Computed values

According to HSE06 ΔSCF on r2SCAN+rVV10 geometries, a C atom (in a molecule with no bond to the surface; bonded to 2 H, N and C) of intact adsorbed (3-aminopropyl)triethoxysilane on CH3-functionalized a-SiO2 with 4.1 Si-CH3 sites per nm² (surface coverage 0.69 nm⁻²) (remark: not checked against measurements; one small patch, and a learned potential made the glass) has a core-level C 1s binding-energy shift (relative to C bonded to 2 H, N and C in gaseous APTES) of -1.01 eV.
According to r2SCAN-D4//ωB97X-D3(BJ), the gas-phase ion-pair formation e⁻ + n-Si4H10 → SiH3SiH2SiH2SiH2⁺ (rearranged) + H⁻ + e⁻ (parent molecule: tetrasilane) (remark: not checked against measurements) has a 0 K thermochemical limit for the reaction of 9.46 eV.
According to rev-vdW-DF2, gaseous Nb2(C6H7P)4Cl8 (C6H7P has SMILES Pc1ccccc1) (from the crystal with space group Pbca, 4 formula units per primitive cell) has a permanent electric dipole moment (μ) of 0.05 D, a mean Nb-Cl bond length of 2.530 Å, a mean Nb-P bond length of 2.623 Å and a mean bridged Nb-Nb distance of 2.787 Å.
At the LAK with a full core hole on r2SCAN geometries level, an O atom (neighbours Zn at 2.00 Å (which has 4 O), Zn at 2.01 Å (5 O), In at 2.17 Å (5 O), Zn at 2.20 Å (5 O)) in amorphous In-Zn-O with In:Zn = 1:3 (quenched, defect-free, sample ID 2, 1 eV broadening applied, energy calibrant: measured ZnO peak) (remark: such values missed their lab check; a learned potential made the glass) shows an E_onset (O K-edge, σ = 0.25 Mb) of 531.39 eV, an absorption-weighted mean photon energy ⟨E⟩ at the O K edge from 528 to 548 eV of 538.12 eV, a photon energy of the 1st of 3 absorption maxima at the oxygen K edge of 533.8 eV, an O K-edge XAS peak position (peak 2 of 3) of 536.7 eV and an O K-edge absorption peak energy (3rd of 3 peaks) of 543.4 eV.
At the HSE06-D3(BJ)//r2SCAN+rVV10 level, the vacancy left by removing a top Al atom (originally bonded to 5 F) and 3 F on α-AlF3 (11-20) surface (1.39 nm² supercell) (remark: not checked against measurements) shows a change in energy once the other metal atoms can change sites of -0.85 eV.
At the ωB97M-V without VV10//ωB97X-D3(BJ) level, gaseous GeH3(NHtBu) (name: (tert-butylamino)germane) (remark: not checked against measurements) shows an α_iso (static, electronic) of 13.6 Å^3.
At the a mean-field microkinetic model on optB88-vdW//rev-vdW-DF2 (worse than guessing on published processes) level, thermal ALD of Mo on Mo(321) using MoF6 and Al(CH3)3 (doses: 10 Pa for 2 s then 100 Pa for 10 s, with 5 s purges) (remark: this model missed its lab check; every site acts as a step edge in the model; saturation is unsure, as dense layers rebuild the surface; no growth of Mo, with solid C favoured; that may be false, as this functional puts deposition too far uphill) shows a net Mo loading per cycle at T = 100 °C of 0.00 atoms/nm², a net Mo loading per cycle at T = 200 °C of 0.00 atoms/nm², a net Mo loading per cycle at T = 300 °C of 0.00 atoms/nm² and a net Mo loading per cycle at T = 400 °C of 0.00 atoms/nm².
At the HSE06 (partly with r2SCAN force constants) + T-matrix and Boltzmann transport level, Ti(Si) in beta-Si3N4 (neutral point defects, number density 1·10²⁰ cm⁻³) (remark: the same calculation in r2SCAN missed its lab check; this method makes the pure crystal's conductivity far too high) shows an average rate of phonon scattering by defects at 2 THz of 0.61 ns⁻¹, an average rate of phonon scattering by defects at 3 THz of 8.0 ns⁻¹, an average rate of phonon scattering by defects at 4 THz of 18 ns⁻¹, an average rate of phonon scattering by defects at 6 THz of 140 ns⁻¹, an average rate of phonon scattering by defects at 8 THz of 120 ns⁻¹ and an average rate of phonon scattering by defects at 12 THz of 91 ns⁻¹.
According to binary-encounter-Bethe (BEB) theory on Hartree-Fock orbitals with an ωB97M-V threshold, gaseous Fe(PF3)3 (name: tris(trifluorophosphine)iron) (remark: not checked against measurements; Hartree-Fock's electronic state may differ from DFT's) has a maximum of the total ionization cross section σ_ion(E) for electron collisions of 17.5 Å² and an incident electron energy at maximum ionization cross section of 116 eV.
According to rev-vdW-DF2, the reaction 3 Ir(EtCp)(cod)(g) + 5 SiH3CH3(g) → Ir3Si5(s) + 3 cyclo[C(CHCH3)CHCHCHCH](g) + 3 CHCCCH(g) + 17/2 C2H2(g) + 23 H2(g) (cod: 1,5-cyclooctadiene) (remark: this method missed its lab check, putting depositions too far uphill) has a ΔE_elec of reaction of 36.47 eV, a Gibbs free energy of reaction at 200 °C and 1 bar partial pressure of each gas of 11.70 eV, a Gibbs free energy of reaction at 300 °C and 1 bar partial pressure of each gas of 7.49 eV and a Gibbs free energy of reaction at 400 °C and 1 bar partial pressure of each gas of 3.21 eV.
At the r2SCAN+rVV10//rev-vdW-DF2 level, the reaction CH3C(O)NCH2* → CH3C(O)NCH* + H* on Ni(111) (remark: the same calculation in rev-vdW-DF2 missed its lab check) shows an activation energy from the adsorbed reactant of 0.71 eV and a TS energy vs. gas-phase reactant of -1.94 eV.
At the PBEsol on r2SCAN+rVV10 geometries level, rutile TiO2 with 2 Sc for Ti and 1 O vacancy in 8 formula units (lowest arrangement found, (110) film clamped to the lattice of SnO2, space group Cm, the ideal rutile cell's axes a ≤ b) (remark: not checked against measurements; for one orientation of the dopants) shows an average oxygen Born charge along a of -2.66 e, a mean O BEC along b of -2.66 e and a Born effective charge along c averaged over all O ions of -3.07 e.
At the HSE06 on r2SCAN+rVV10 geometries level, monoclinic (P21/c) ZrO2 with Gd on 6.25% of the cation sites and F on 3.12% of the anion sites (stress-free, one quasi-random Zr30Gd2O62F2 cell) (remark: not checked against measurements; 4f levels left out) shows a highest occupied level relative to that of the polar Pca2_1 phase, aligned at the anions of -0.02 eV and a conduction-band offset relative to the polar Pca21 phase (anion-aligned) of -0.25 eV.
At the CCSD(T)//ωB97X-D3(BJ) level, electron-attachment-induced OH loss from gas-phase Zr(OH)3 giving Zr(OH)2⁻ (remark: not checked against measurements) shows a 0 K thermochemical limit for the reaction of 5.06 eV.
According to r2SCAN+rVV10 with PBEsol's Born charges and ε∞, rutile TiO2 with 1 Be for Ti and 2 F for O in 16 formula units (lowest arrangement found, stress-free, space group P1, the ideal rutile cell's axes a ≤ b, single domain at 0 K and fixed strain) (remark: this method missed its lab check; the rutile cell is partly reconstructed; the rutile cell can't hold a distortion that may lower it; undoped rutile TiO2 comes out much too soft) has a secant permittivity along c between ±1 MV/cm of 140, an induced polarization at 1 MV/cm in the stiffer direction along the c axis of 12.28 μC/cm2, a stored energy per unit volume at 1 MV/cm applied along c in the stiffer sense of 5.96 J/cm³, an induced polarization at 1 MV/cm in the softer direction along the c axis of 12.34 μC/cm2 and an energy storage density at 1 MV/cm in the softer direction along the c axis of 6.04 J/cm³.
According to non-spin-polarized r2SCAN+rVV10//rev-vdW-DF2, the reaction N2H4* + F* → NH2NH* + HF* on W(110) (remark: the same calculation in rev-vdW-DF2 missed its lab check; these minima needn't be the lowest) has an activation barrier of the forward step, referenced to the local minimum just before the saddle point of 1.098 eV and a barrier of the reverse reaction from the nearest minimum on the product side of the transition state of 0.705 eV.
According to LAK on r2SCAN geometries, a Zn atom (neighbours O at 1.97, 2.03, 2.07, 2.13 and 2.14 Å; nearest metal Ga at 2.79 Å; 3.32 Å from the defect) at interstitial H (charge 0; as H on metal; nearest metals Zn at 1.8 Å, Zn at 2.4 Å, Ga at 2.7 Å, Ga at 2.8 Å and In at 3.3 Å) in a-In–Ga–Zn–O with cation ratio In:Ga:Zn = 1:3:6 (remark: a learned potential made the glass; the structure isn't a minimum in HSE06; the isotropic part lacks core polarization; this form is never the stable one in HSE06) has a ⁶⁷Zn isotropic hf coupling of -3.9 MHz, a ⁶⁷Zn hyperfine tensor eigenvalue closest to zero of -3.7 MHz, a ⁶⁷Zn hyperfine coupling A_yy (intermediate-magnitude principal value) of -3.8 MHz and a principal ⁶⁷Zn hyperfine coupling constant of largest magnitude of -4.1 MHz.
According to DFT (r2SCAN), an In atom (with a share of the trapped electrons; neighbours O at 2.15, 2.15 and 2.15 Å; nearest metal Ga at 2.67 Å; 2.5 Å from the defect) at interstitial H (charge -1; as a hydroxyl; nearest metals Ga at 2.4 Å, In at 2.5 Å, Ga at 3.0 Å, In at 3.3 Å and Ga at 3.3 Å) in a-In–Ga–Zn–O with cation ratio In:Ga:Zn = 1:2:1 (remark: not checked against measurements; a learned potential made the glass; metals trap two of the electrons, and in HSE06 such forms are almost never as stable as charge +1; includes a lasting rearrangement of the glass; without the cell's charged background, about 0.2 eV higher per unit of positive charge; with the core hole its sign may differ) has an initial-state In 1s core-level shift (CLS) from the mean In binding energy in the defect-free film of 0.33 eV and an initial-state ΔBE(In 1s) vs. the same atom without the defect of -0.02 eV.
According to a collision-limit estimate on PBE0-D3(BJ) with Lindemann falloff, the gas-phase reaction BH2F → BHF + H (remark: not checked against measurements) has an upper bound on the rate constant as log10(k/s⁻¹), 300 °C, 100 Pa N2 of -26.4.
According to r2SCAN+rVV10, the removal of one surface atom as NH3(g) on GaN(0001), with OH on three in four of the top Ga atoms and H2O on the rest, after adsorbing 1.9 HF per nm² (1.05 nm² cell) (remark: not checked against measurements; an upper bound; the polar slab has an unscreened field; the starting surface has a lower form) has a lowest removal energy found among the sites, with any ligands supplied by the surface of 2.38 eV.
According to detailed balance with unit sticking on r2SCAN+rVV10//rev-vdW-DF2, SiH3N(C(CH3)(NCH(CH3)2))(CH(CH3)2) adsorbed on Si-terminated CoSi2(111) (remark: the same calculation in rev-vdW-DF2 missed its lab check on binding energies) has a lg(k_des/s⁻¹) at T = 200 °C of 8.0, a lg(k_des/s⁻¹) at T = 300 °C of 9.9 and a lg(k_des/s⁻¹) at T = 400 °C of 11.2.
According to transition-state theory on rev-vdW-DF2//r2SCAN+rVV10, the reaction MoCl5 → MoCl4* + Cl* at a full inhibitor layer of acetylacetone (enol) (bound by Hacac → C5H7O2* + ½ H2; 2.7 per nm²), less one molecule per cell, on bare cobalt(0001) (surface cell area 1.47 nm², p = 10 Pa) (remark: not checked against measurements; with estimated vibrations) has an E_a(from adsorbed state, 400 °C) in the Arrhenius rate law of 1.00 eV, a log10(k/s⁻¹) from the adsorbed state at 400 °C of 5.7, a log10(k_rev/s⁻¹) at 400 °C of 10.4 and a log10 of the forward turnover frequency in s⁻¹ at 400 °C, neglecting the reverse reaction of 4.1.
At the r2SCAN ΔSCF on r2SCAN+rVV10 geometries level, a Si atom (in H3OSi; bonded to 2 H and O, and to O of the surface) of the adsorbed product of the step O-SiH3* + H2O → O-SiH2(OH)* + H2 (earlier: SiH3(NiPr2) binds at O-H and loses NiPr2 as HNiPr2) on amorphous InGaZnO4 with a surface OH density of 6.9 nm⁻² (surface coverage 0.86 nm⁻²) (remark: its lab check passed, but had no case like this; one small patch, and a learned potential made the glass; the surface is metastable, as it has a lower form; the product may have lower forms) shows a BE(Si 2p3/2) relative to E_vac of the surface prior to adsorption (single-line experimental calibration) of 106.23 eV.
At the rev-vdW-DF2 level, cyclo[C(CHC)CHCHCHCH]_ads → cyclo[C(CHC)CCHCHCH]_ads + H_ads at the iridium (111) surface (remark: not checked against measurements) shows a reaction energy at infinite separation of the adsorbed species of 0.53 eV.